First-principles data

We ran r2SCAN on BaCdAs2O7 (space group P-1) (at 300 K) and found that its lattice thermal conductivity along the a axis is 1.4 W m-1 K-1, its lattice thermal conductivity κl in the b direction is 1.1 W m-1 K-1 and its c-axis phonon thermal conductivity kph is 1.1 W m-1 K-1.
We ran r2SCAN on Be2SnGeAs4 (space group I-4) (at 300 K) and found that its lattice thermal conductivity along the a axis is 32 W m-1 K-1, its lattice thermal conductivity κl in the b direction is 32 W m-1 K-1 and its c-axis phonon thermal conductivity kph is 27 W m-1 K-1.
When NaGdMgWO6 (space group P21) (at 300 K) is calculated with r2SCAN, the lattice thermal conductivity is 4.0 W m-1 K-1, the isotopically pure lattice thermal conductivity is 4.0 W m-1 K-1, the lattice contribution to the thermal conductivity with 100 nm grains is 2.6 W m-1 K-1, the lattice thermal diffusivity (D_lat) is 1.4 mm²/s, the constant-volume volumetric heat capacity ρc_v is 2.77 MJ/(m³ K) and the specific-heat-weighted anharmonic phonon linewidth in percent of frequency is 2.5.
We ran r2SCAN on Sm2TiO5 (space group Pnma) (at 300 K) and found that its lattice thermal conductivity along the a axis is 5.3 W m-1 K-1, its lattice thermal conductivity κl in the b direction is 9.8 W m-1 K-1 and its c-axis phonon thermal conductivity kph is 5.3 W m-1 K-1.